wurtzite gallium nitride, Ga_{N}, charge +1, spin 3/2, about C3v symmetry, nucleus: Ga with 4 N at 1.92 to 1.95 Å, 4.99 Å from the atom with the most spin, mean of 6 alike
functional: HSE
remark: the isotropic part lacks core polarization
isotropic hyperfine parameter a(⁶⁹Ga): 10.3 MHz
⁶⁹Ga anisotropic hyperfine parameter b (A∥ = a + 2b): 1.20 MHz